{"compound": "Hf6PdSn", "space_group": "Pm-3, No. 200", "method": "DFT (r2SCAN)", "nearest neighbours (Hf–Hf) [Å]": 2.69, "nearest neighbours (Hf–Pd) [Å]": 3.06, "nearest neighbours (Hf–Sn) [Å]": 3.08}
{"compound": "ordered LaPd2In0.5Ga0.5", "space_group": "P-3m1, No. 164", "method": "DFT (r2SCAN)", "mean Bader basin volume (La) [Å³]": 21.9, "mean Bader basin volume (Pd) [Å³]": 22.0, "mean Bader basin volume (In) [Å³]": 20.7, "mean Bader basin volume (Ga) [Å³]": 18.5}
{"compound": "Sr2MgPtO6", "space_group": "R-3, No. 148", "method": "hybrid DFT (HSE06)", "calculated least direct gap [eV]": 0.71}
{"compound": "LiMgCd6", "space_group": "P-6m2, No. 187", "method": "DFT (r2SCAN)", "states at the Fermi level per eV per atom of its element (Cd 4d)": 0.004}
{"compound": "Zr2RuRh", "space_group": "P4/mmm, No. 123", "method": "DFT (r2SCAN)", "resistivity times mean free path along worst axis [×10⁻¹⁶ Ω m²]": 10.4}
{"compound": "SrZn3Al2", "space_group": "P6/mmm, No. 191", "method": "DFT (r2SCAN)", "resistivity times mean free path along worst axis [×10⁻¹⁶ Ω m²]": 15.9}
{"compound": "Cs2SeO3 (cesium selenite)", "space_group": "P-3m1, No. 164", "method": "DFT (r2SCAN)", "energy of formation [eV per atom]": -1.6}
{"compound": "Ba4Au3Ge", "space_group": "Pmm2", "method": "DFT (r2SCAN)", "electrons per atom (filled shells, Ba 5p)": 6.0, "band centre from the Fermi level (filled shells, Ba 5p) [eV]": -14.22, "electrons per atom (filled shells, Au 5d)": 9.8, "band centre from the Fermi level (filled shells, Au 5d) [eV]": -4.61, "electrons per atom (filled shells, Ge 4s)": 1.8, "band centre from the Fermi level (filled shells, Ge 4s) [eV]": -7.78}
{"compound": "6H-RbMgCl3", "space_group": "P63/mmc", "method": "r2SCAN+rVV10 shifted to the HSE06 gap", "refractive index at 589 nm (across c)": 1.69, "refractive index at 589 nm (along c)": 1.70}
{"compound": "Tb2Co3Ge5", "space_group": "Ibam, No. 72", "method": "DFT (r2SCAN)", "mean Bader basin volume (Tb) [Å³]": 16.2, "mean Bader basin volume (Co) [Å³]": 13.8, "mean Bader basin volume (Ge) [Å³]": 17.5}
{"compound": "Rb2Na3CuAs2", "space_group": "P63/mmc", "method": "r2SCAN+rVV10", "volume [Å³ per atom]": 29}
{"compound": "Zr5PtSb3", "space_group": "P63/mcm, No. 193", "method": "DFT (r2SCAN)", "interband ε2 (0.5 eV)": 56, "interband ε2 (0.75 eV)": 41, "interband ε2 (1 eV)": 44, "interband ε2 (1.25 eV)": 34, "interband ε2 (1.5 eV)": 23, "interband ε2 (2 eV)": 19}
{"compound": "SrPo(BO3)2", "space_group": "R-3", "method": "DFT (r2SCAN)", "hole mass (in the ab plane) [m_e]": 3.1, "hole mass (along c) [m_e]": 3.9}
{"compound": "Hf2Ta2Rh", "space_group": "I4/mmm, No. 139", "method": "DFT (r2SCAN)", "mean Bader basin volume (Hf) [Å³]": 14.9, "mean Bader basin volume (Ta) [Å³]": 19.7, "mean Bader basin volume (Rh) [Å³]": 22.2}
{"compound": "CaAgAu2", "space_group": "Pmmn, No. 59", "method": "DFT (r2SCAN)", "width of hyperbolic range [eV]": 0.00, "mean interband ε2 from 800 to 2500 nm": 37}
{"compound": "C9H15GdO12", "space_group": "Cc, No. 9", "method": "r2SCAN+rVV10 shifted to the HSE06 gap", "refractive index at 589 nm (at 21° from c)": 1.57, "refractive index at 589 nm (along b)": 1.91, "refractive index at 589 nm (at 48° from a)": 1.91}